wurtzite BeO, boron–boron defect pair (B_Be–B_Be), q = 0 by r2SCAN => average Bader charge of 2 Be atoms 2.7 Å from the defect center 1.72 e, Bader charge on a single Be atom at 2.8 Å from the defect centre 1.72 e, Bader charge on a single Be atom at 2.9 Å from the defect centre 1.72 e, Bader charge on a single Be atom at 3.0 Å from the defect centre 1.72 e, Bader charge on a single Be atom at 3.3 Å from the defect centre 1.72 e, Bader charge on a single O atom at 3.6 Å from the defect centre -1.68 e
Ta5N6 [P63/mcm], Be on N's site by r2SCAN => q_Bader(Be) 1.19 e, atomic magnetic moment of beryllium 0 μ_B, V_rel 0.4 Å^3, closest Be-N contact 1.80 Å
zinc-blende InP [F-43m], Be on In's site next to Se on P's site, charge 0, atom: Be with 3 P at 2.21 Å and 1 Se at 2.47 Å, part of the defect by r2SCAN => ground-state partial charge on beryllium from Bader analysis 1.57 e